NH2NH(ads) on Ru(0001) with an initial EtCp coverage of 1.3 per nm², 1.59 nm² cell / RPBE//rev-vdW-DF2 (remark: the same calculation in rev-vdW-DF2 missed its lab check on clean surfaces; the clean surface's cell may differ in width) / weakening of adsorption relative to the clean surface (positive if weaker) 0.22 eV
gas-phase DEA reaction BBrI + e⁻ → BI⁻ + Br / r2SCAN-D4//ωB97X-D3(BJ) (remark: not checked against measurements) / thermodynamic threshold energy at 0 K 2.57 eV
amorphous InGaZnO4 (cooled at 3 K/ps), Zn atom (bonded to 4 O; 2.50 Å from the defect) at interstitial H (charge -1; as a hydroxyl; nearest metals Zn at 2.5 Å, Ga at 2.7 Å, Ga at 2.8 Å, Zn at 2.8 Å and In at 2.9 Å) / r2SCAN (remark: not checked against measurements; a learned potential made the glass; metals trap two of the electrons, and in HSE06 such forms are almost never as stable as charge +1; without the cell's charged background, about 0.2 eV higher per unit of positive charge; with the core hole its sign may differ) / initial-state Zn 1s core-level binding energy shift relative to the Zn average in the defect-free film -0.01 eV / change in the atom's initial-state Zn 1s binding energy on introducing the defect -0.29 eV
amorphous WO3 with an OH density of 4.1 nm⁻², as a model of native W oxide, reaction O-H* + Hf(OiPr)4 → O-Hf(OiPr)3* + iPrOH (Hf(OiPr)4 = tetraisopropoxohafnium), 1.46 nm² cell, gas at 10 Pa / transition-state theory on rev-vdW-DF2//r2SCAN+rVV10 (remark: this method missed its lab check on sticking probabilities; an upper limit; no saddle was found; one patch of a glass that a learned potential made) / base-10 logarithm of the reactive sticking coefficient, 250 °C 0.0